| Formula | Method | Remark | Result |
|---|---|---|---|
| melt-quenched amorphous HfLaO$_x$N$_y$ (Hf:La = 59:41, O:N = 71:29) | r2SCAN+rVV10 | a learned potential made the glass | average Z*(Hf) 4.52 e; average Z*(La) 4.24 e; average Z*(N) -3.18 e; average Z*(O) -2.67 e |
| melt-quenched amorphous Ge$_{31}$S$_{23}$Se$_{46}$ | r2SCAN+rVV10 | a learned potential made the glass | average Z*(Ge) 2.44 e; average Z*(S) -1.36 e; average Z*(Se) -0.95 e |